Simulation summary

amorphous InGaZnO4 of low density (5.24 g/cm³), In atom (bonded to 5 O; 3.37 Å from the defect) at an O vacancy holding two H (charge +2; as one H on metal and a hydroxyl; the missing O was bonded to 2 In and 2 Zn; nearest metals In at 2.0 Å, In at 2.2 Å, Zn at 2.2 Å, Zn at 2.3 Å and Ga at 3.4 Å)
functional: r²SCAN
remark: such values missed their lab check, which had only other elements; a learned potential made the glass
nuclear quadrupole interaction constant C_Q(¹¹⁵In): -229 MHz
asymmetry parameter η of the electric field gradient tensor: 0.43